Calculated properties

According to vdW-DF2, NiAs-type TiS (-3.6% strain applied along the [11̄00] axis) (remark: without LO-TO splitting) has an ω_max(Γ) of 305 cm⁻¹.